DFT results

InAlPAs (space group Cm, #8), (010) surface, 8.2 Å thick layer
functional: HSE06
CBM depth below vacuum: 3.81 eV

Ni3P (space group Cmcm, #63), (001) surface, 16.4 Å thick layer
functional: OFR2
remark: doubtful: it includes the strain energy of another functional's geometry
γ_surf: 2.13 J/m^2